Calculated properties

With r²SCAN, we obtain for In at the (10-13)[1-210] symmetric tilt grain boundary in hcp Ru (one solute atom per 0.67 nm²) (remark: not checked against measurements; the host has moments that may be an artifact) an E_seg^FS (substitutional site in bulk Ru → as-cleaved surface site, negative = bound) of -2.78 eV.